strontium hafnium titanium oxide (Sr₂HfTiO₆) (P4/mmm, No. 123), at 8 GPa
functional: PBEsol
volume change: -3.996 %

Ti2MoAlC2 (P63mc), at 7.5 GPa
functional: PBE
volume change: -3.728 %

Ge5C7 (P3m1), at 1 GPa
functional: rVV10
volume change: -0.963 %

lead zirconium hafnium oxide (Pb₃ZrHf₂O₉) (P4/mmm, No. 123), at 2.5 GPa
functional: LDA
volume change: -1.276 %

indium aluminum gallium oxide (In₂AlGaO₆) (R3, No. 146), at 6 GPa
functional: PBEsol
volume change: -3.188 %

yttrium zirconium sulfide (YZrS₂) (R3̄m, No. 166), at 6 GPa
functional: PBE
volume change: -4.726 %

titanium aluminide (P6̄m2, No. 187), at 12 GPa
functional: PBEsol
volume change: -8.785 %

AgLi2CuS2 (P-6m2), at 12 GPa
functional: PBEsol
volume change: -15.99 %